Relaxed structures from a DFT study of these cases:
- a Ge dangling bond (backed by three Ge) with added Cl near the interface of SiO2 on Ge(001)
- a Ge dangling bond (backed by three Ge) near the interface of SiO2 on Ge(001)

They can include metastable forms and reference structures, such as a clean host or a free molecule. Learned potentials proposed many of the starting structures, and made any amorphous part.

A periodic cell (ClGe96H3O71Si30), relaxed in r2SCAN:
201
Lattice="11.3532 0 0 0 11.3532 0 -0.0758 -0.4005 28.642" pbc="T T T"
O 11.321 5.718 0.385
O 5.634 11.22 0.362
Ge 9.812 10.12 0.651
Ge 6.953 6.856 0.806
Ge 10.275 4.381 0.888
Ge 6.72 1.101 1.02
Ge 4.503 10.044 1.034
Ge 1.937 1.795 1.147
Ge 3.516 3.691 1.064
Ge 1.121 6.809 1.168
Ge 8.443 5.473 2.171
Ge 11.159 8.593 2.167
Ge 0.018 2.738 2.323
Ge 5.479 2.765 2.265
Ge 5.646 8.329 2.301
Ge 8.426 11.266 2.295
Ge 2.851 11.268 2.383
Ge 2.67 5.49 2.478
Ge 7.012 4.122 3.646
Ge 9.815 7.034 3.597
Ge 9.87 1.329 3.682
Ge 4.185 6.952 3.724
Ge 1.321 9.836 3.665
Ge 7.074 9.771 3.723
Ge 4.228 1.312 3.828
Ge 1.292 4.111 3.909
Ge 8.429 2.724 5.102
Ge 5.631 5.544 5.118
Ge 11.205 5.628 5.134
Ge 2.737 8.398 5.096
Ge 8.464 8.368 5.143
Ge 11.288 11.254 5.113
Ge 2.775 2.697 5.236
Ge 5.655 11.209 5.159
Ge 9.816 4.176 6.539
Ge 4.165 9.806 6.531
Ge 9.886 9.808 6.541
Ge 1.331 1.284 6.59
Ge 7.059 1.291 6.564
Ge 4.218 4.142 6.578
Ge 1.332 6.992 6.554
Ge 7.026 6.967 6.551
Ge 11.266 2.753 7.94
Ge 5.591 8.385 7.939
Ge 5.627 2.708 7.985
Ge 2.77 5.563 7.961
Ge 8.424 5.562 7.993
Ge 11.289 8.408 7.993
Ge 2.758 11.215 7.978
Ge 8.47 11.22 7.966
Ge 4.189 1.279 9.388
Ge 9.876 1.319 9.356
Ge 1.353 4.135 9.384
Ge 7.033 4.133 9.414
Ge 4.192 6.978 9.379
Ge 9.859 6.975 9.41
Ge 1.348 9.823 9.42
Ge 7.012 9.799 9.359
Ge 5.606 -0.149 10.797
Ge 11.278 -0.068 10.798
Ge 2.768 2.695 10.805
Ge 8.463 2.696 10.795
Ge 11.298 5.55 10.812
Ge 5.601 5.554 10.806
Ge 2.792 8.4 10.795
Ge 8.418 8.407 10.807
Ge 7.045 1.261 12.195
Ge 4.206 4.104 12.212
Ge 9.896 4.085 12.217
Ge 1.383 6.994 12.196
Ge 7 6.984 12.239
Ge 4.192 9.803 12.25
Ge 9.819 9.89 12.185
Ge 1.35 1.299 12.267
Ge 11.293 8.5 13.502
Ge 5.647 2.655 13.606
Ge 2.802 5.541 13.598
Ge 8.449 5.514 13.562
Ge 2.749 -0.157 13.677
Ge 8.407 -0.109 13.707
Ge 11.292 2.698 13.721
Ge 5.574 8.386 13.708
Ge 9.92 6.995 14.811
Ge 4.184 1.278 15.044
Ge 7.082 4.07 15
Ge 1.343 4.223 15.075
Ge 4.141 6.958 15.118
Ge 1.344 9.763 15.108
Ge 9.846 1.278 15.17
Ge 6.98 9.798 15.151
Ge 0.375 6.19 16.208
Ge 3.051 3.014 16.31
Ge 5.499 5.311 16.342
Ge 8.7 8.466 16.277
Ge 8.792 3.071 16.439
Ge 2.232 7.861 16.362
Ge 5.535 -0.107 16.535
Ge 11.022 10.917 16.506
H 9.871 4.141 16.599
O 9.976 9.535 16.837
O 4.232 4.204 16.901
O 6.629 1.001 17.375
O 2.457 2.334 17.845
O 6.491 5.678 17.784
O 10.856 6.056 17.761
O 8.272 7.673 17.787
H 2.517 8.2 17.822
O 4.596 10.427 17.825
O 8.37 2.723 18.134
O 5.692 8.072 18.133
O -0.035 -0.005 18.209
Si 6.942 7.081 18.468
Si 7.04 1.946 18.627
O 1.258 4.499 18.732
Si 5.177 9.38 18.927
O 5.872 2.982 18.999
Si 2.224 3.276 19.136
Si 0.147 5.584 19.165
O 8.971 10.612 19.316
Si 10.575 10.743 19.522
O 3.568 3.957 19.683
O 6.438 9.994 19.702
O 0.829 6.866 19.885
O 11.078 9.25 19.88
O 7.283 1.103 19.977
O 4.075 8.903 19.988
O 10.391 4.902 20.104
O 7.275 7.017 20.072
Si 5.077 3.748 20.155
Si 7.654 10.904 20.196
O 1.62 2.411 20.36
O 5.614 5.217 20.47
O 10.876 0.373 20.77
Si 0.511 8.185 20.768
O 9.565 2.622 21.216
Si 6.894 5.872 21.169
Si 9.586 4.236 21.326
O 8.078 4.786 21.288
O 1.872 8.882 21.306
Si 3.412 8.402 21.367
O 3.39 6.776 21.484
O 5.126 2.977 21.579
O 1.692 4.553 21.849
O 7.893 10.617 21.761
Si 10.46 1.445 21.898
Si 1.632 2.905 21.908
O 11.071 7.681 22.096
Si 2.687 5.697 22.481
O 0.376 2.17 22.584
O 4.187 9.084 22.613
O 10.33 4.612 22.72
O 6.494 6.366 22.671
O 2.899 2.433 22.778
Si 4.272 3.274 22.926
Si 8.197 0.042 23.146
O 9.683 0.66 23.081
O 3.887 4.839 23.168
O 7.182 1.282 23.356
O 1.782 6.591 23.485
O 4.859 0.144 23.578
Si 0.376 7.414 23.56
Si 4.353 10.007 23.934
O 8.352 5.335 24.149
Si 5.823 1.268 24.224
O 5.128 2.721 24.159
Si 9.941 5.153 24.187
Si 7.072 6.292 24.196
O 0.627 8.857 24.232
O 10.695 6.556 24.447
O 7.978 10.343 24.35
O 7.535 7.782 24.585
O 2.916 10.174 24.637
O 5.498 9.382 24.907
Si 7.098 9.233 25.128
Si 1.622 9.501 25.315
O 10.279 4.142 25.407
O 6.154 5.676 25.404
O 6.167 0.983 25.786
O 8.388 2.414 26.049
O 0.792 10.582 26.202
O 2.164 8.306 26.266
Si 9.263 3.679 26.583
H 9.664 7.947 26.644
Si 6.976 2.005 26.748
O 7.509 9.298 26.703
Si 6.585 4.938 26.807
O 6.122 3.386 26.884
O 8.222 4.902 26.932
Cl 3.251 3.823 27.628
Si 8.651 8.515 27.561
Si 0.787 10.86 27.803
O 9.992 3.228 27.947
Si 2.423 8.362 27.853
O 1.648 0.84 28.1
O 5.977 5.712 28.104
O 7.323 1.365 28.178
O 3.929 8.839 28.176
O 10.716 -0.316 28.546
O 2.088 6.931 28.483
O 1.432 9.509 28.485
O 8.059 7.41 28.558

A periodic cell (ClGe96H3O71Si30), relaxed in HSE06:
201
Lattice="11.3532 0 0 0 11.3532 0 -0.0758 -0.4005 28.642" pbc="T T T"
O 11.294 5.729 0.41
O 5.617 11.216 0.375
Ge 9.826 10.117 0.641
Ge 6.937 6.86 0.811
Ge 10.265 4.382 0.896
Ge 6.706 1.096 1.013
Ge 4.497 10.037 1.045
Ge 3.511 3.682 1.079
Ge 1.929 1.79 1.152
Ge 1.113 6.809 1.157
Ge 8.432 5.473 2.171
Ge 11.158 8.592 2.168
Ge 0.009 2.736 2.326
Ge 5.468 2.753 2.275
Ge 5.634 8.322 2.316
Ge 8.421 11.26 2.279
Ge 2.841 11.261 2.385
Ge 2.66 5.492 2.474
Ge 7 4.119 3.645
Ge 9.807 7.033 3.593
Ge 9.857 1.325 3.676
Ge 4.171 6.949 3.73
Ge 1.312 9.834 3.67
Ge 7.071 9.769 3.719
Ge 4.216 1.305 3.833
Ge 1.283 4.112 3.908
Ge 8.419 2.721 5.097
Ge 5.618 5.539 5.117
Ge 11.193 5.628 5.13
Ge 2.724 8.395 5.099
Ge 8.457 8.366 5.141
Ge 11.274 11.252 5.11
Ge 2.764 2.695 5.234
Ge 5.649 11.202 5.157
Ge 9.805 4.173 6.533
Ge 7.016 6.963 6.546
Ge 4.156 9.801 6.528
Ge 9.876 9.806 6.539
Ge 1.319 1.281 6.585
Ge 7.049 1.288 6.56
Ge 4.207 4.138 6.577
Ge 1.319 6.988 6.553
Ge 11.253 2.749 7.935
Ge 5.58 8.38 7.934
Ge 5.616 2.703 7.981
Ge 2.758 5.558 7.957
Ge 8.413 5.557 7.987
Ge 11.277 8.404 7.99
Ge 2.747 11.211 7.972
Ge 8.458 11.217 7.962
Ge 4.177 1.273 9.382
Ge 9.864 1.315 9.353
Ge 1.341 4.129 9.378
Ge 7.021 4.129 9.409
Ge 4.181 6.972 9.374
Ge 9.847 6.971 9.404
Ge 1.337 9.819 9.415
Ge 7 9.796 9.354
Ge 11.266 -0.073 10.794
Ge 2.756 2.689 10.797
Ge 8.45 2.691 10.791
Ge 5.588 5.548 10.801
Ge 11.285 5.544 10.804
Ge 2.78 8.394 10.788
Ge 8.405 8.402 10.798
Ge 5.592 11.198 10.792
Ge 7.031 1.255 12.19
Ge 4.193 4.095 12.204
Ge 9.884 4.08 12.209
Ge 1.369 6.986 12.188
Ge 6.987 6.981 12.23
Ge 4.175 9.798 12.243
Ge 9.804 9.883 12.178
Ge 1.339 1.294 12.26
Ge 11.28 8.49 13.491
Ge 5.63 2.648 13.601
Ge 2.787 5.531 13.586
Ge 8.436 5.511 13.551
Ge 2.733 -0.164 13.672
Ge 8.393 -0.117 13.698
Ge 11.279 2.691 13.711
Ge 5.559 8.381 13.696
Ge 9.91 6.986 14.803
Ge 4.169 1.268 15.041
Ge 7.068 4.069 14.986
Ge 1.329 4.213 15.064
Ge 4.127 6.948 15.098
Ge 1.324 9.753 15.098
Ge 6.961 9.792 15.14
Ge 9.838 1.27 15.156
Ge 0.366 6.177 16.2
Ge 3.033 3.004 16.306
Ge 5.479 5.305 16.329
Ge 2.221 7.851 16.341
Ge 8.682 8.458 16.26
Ge 8.782 3.067 16.414
Ge 5.528 -0.108 16.536
Ge 11.002 10.904 16.497
H 9.865 4.138 16.557
O 9.929 9.551 16.817
O 4.222 4.189 16.863
O 6.618 1.006 17.366
O 2.444 2.344 17.847
O 6.444 5.684 17.777
O 10.868 6.042 17.76
O 8.251 7.64 17.75
H 2.512 8.188 17.801
O 4.603 10.432 17.832
O 8.36 2.726 18.105
O 5.694 8.086 18.136
O -0.044 -0.023 18.194
Si 6.926 7.074 18.456
Si 7.044 1.943 18.614
O 1.26 4.499 18.755
Si 5.181 9.389 18.935
O 5.88 2.971 19.01
Si 2.239 3.285 19.141
Si 0.154 5.59 19.17
O 8.981 10.591 19.333
Si 10.582 10.745 19.522
O 3.589 3.98 19.648
O 6.439 10.002 19.71
O 0.829 6.88 19.878
O 11.097 9.265 19.899
O 7.309 1.099 19.956
O 4.083 8.906 19.995
O 10.403 4.919 20.118
O 7.271 7.006 20.055
Si 5.08 3.742 20.154
Si 7.662 10.902 20.197
O 1.676 2.414 20.378
O 5.635 5.196 20.492
O 10.883 0.399 20.747
Si 0.526 8.191 20.775
O 9.577 2.639 21.221
Si 6.91 5.875 21.168
Si 9.602 4.251 21.338
O 8.101 4.804 21.297
O 1.887 8.883 21.309
Si 3.425 8.409 21.374
O 3.404 6.785 21.503
O 5.083 2.963 21.571
O 7.891 10.627 21.762
Si 10.47 1.457 21.886
Si 1.651 2.91 21.922
O 1.718 4.554 21.857
O 11.095 7.685 22.105
Si 2.704 5.701 22.493
O 0.385 2.176 22.574
O 4.199 9.097 22.615
O 10.343 4.619 22.733
O 6.518 6.382 22.665
O 2.892 2.443 22.827
Si 4.269 3.277 22.936
Si 8.21 0.049 23.142
O 9.695 0.662 23.062
O 3.902 4.843 23.177
O 7.199 1.287 23.361
O 1.795 6.589 23.495
O 4.874 0.156 23.576
Si 0.397 7.418 23.568
Si 4.37 10.021 23.932
O 5.15 2.73 24.15
Si 5.838 1.277 24.221
Si 9.955 5.164 24.197
O 8.37 5.358 24.153
Si 7.09 6.31 24.189
O 0.651 8.861 24.235
O 7.997 10.353 24.346
O 10.716 6.563 24.454
O 7.545 7.799 24.574
O 2.933 10.189 24.633
O 5.517 9.399 24.9
Si 7.115 9.246 25.121
Si 1.644 9.514 25.311
O 10.28 4.152 25.417
O 6.171 5.697 25.397
O 6.171 1.001 25.783
O 8.389 2.427 26.062
O 0.812 10.593 26.195
O 2.192 8.325 26.26
Si 9.262 3.69 26.589
Si 6.971 2.025 26.748
H 9.628 7.878 26.661
O 7.529 9.307 26.692
Si 6.592 4.955 26.797
O 6.124 3.408 26.866
O 8.225 4.915 26.932
Cl 3.261 3.807 27.645
Si 8.647 8.511 27.566
Si 2.422 8.36 27.849
Si 0.797 10.865 27.795
O 9.981 3.241 27.955
O 1.648 0.845 28.107
O 5.988 5.726 28.094
O 7.29 1.389 28.183
O 3.925 8.805 28.208
O 10.725 -0.326 28.532
O 2.048 6.931 28.454
O 1.443 9.517 28.475
O 8.018 7.475 28.611
